First-principles data

the gas-phase reaction Al(CH3CH(CH3)O)(CH3)2 + cyclo[NHSiH2NHSiH2] → Al(NHSiH2NHSiH2OCH(CH3)2)(CH3)2 (second reactant: a molecular model of a silazane ring of two Si; surface modeled: silicon nitride) was studied in ωB97X-D3(BJ) (remark: the new group bends back onto the metal, which a surface may not allow; a structure keeps a stray imaginary mode; the bond is only partly broken in the product), where its entropy change of the reaction at 298 K and 1 bar equals -202.4 J/(mol K) and its zero-point vibrational energy contribution to the heat of reaction equals 10.6 kJ mol⁻¹. Within ωB97X-D3(BJ), the gas-phase insertion SiCl(CH3)3 + SiH2 → CH3Si(CH3)2SiH2Cl is found to have an entropy change of the reaction at 298 K and 1 bar of -144.6 J/(mol K) and a zero-point vibrational energy contribution to the heat of reaction of 15.8 kJ mol⁻¹. Within ωB97X-D3(BJ), Ir(acac)(CO)2 + H2 → IrH2(acac)(CO)2 (oxidative addition, gas phase) (acac: acetylacetonate) is found to have an entropy change of the reaction at 298 K and 1 bar of -102.9 J/(mol K) and a zero-point vibrational energy contribution to the heat of reaction of 18.1 kJ mol⁻¹. Within ωB97X-D3(BJ), the gas-phase formation of Mo(CH3)Cl4 and Al(CH3)2Cl from MoCl5 and Al(CH3)3 via ligand exchange is found to have an entropy change of the reaction at 298 K and 1 bar of 8.5 J/(mol K) and a zero-point vibrational energy contribution to the heat of reaction of 3.8 kJ mol⁻¹. the gas-phase reaction Al(CH3)3 + SiH3OSiOSiH3 → Al(Si(CH3)(OSiH3)2)(CH3)2 (second reactant: a molecular model of a twofold Si, which is a silylene; surface modeled: silica) was studied in ωB97X-D3(BJ) (remark: the new group bends back onto the metal, which a surface may not allow), where its entropy change of the reaction at 298 K and 1 bar equals -186.7 J/(mol K) and its zero-point vibrational energy contribution to the heat of reaction equals 11.6 kJ mol⁻¹. the gas-phase formation of SiH3Cl and BH2Cl from SiH2Cl2 and BH3 via ligand exchange was studied in ωB97X-D3(BJ), where its entropy change of the reaction at 298 K and 1 bar equals 10.1 J/(mol K) and its zero-point vibrational energy contribution to the heat of reaction equals 1.9 kJ mol⁻¹. the gas-phase ligand exchange TaBr5 + SiH2Cl2 → TaBr4Cl + SiH2BrCl was studied in ωB97X-D3(BJ), where its entropy change of the reaction at 298 K and 1 bar equals 13.9 J/(mol K) and its zero-point vibrational energy contribution to the heat of reaction equals 0.0 kJ mol⁻¹. Within ωB97X-D3(BJ), the gas-phase formation of Ga(CH3)2I and SiH2ICH3 from Ga(CH3)3 and SiH2I2 via ligand exchange is found to have an entropy change of the reaction at 298 K and 1 bar of 4.2 J/(mol K) and a zero-point vibrational energy contribution to the heat of reaction of 4.6 kJ mol⁻¹.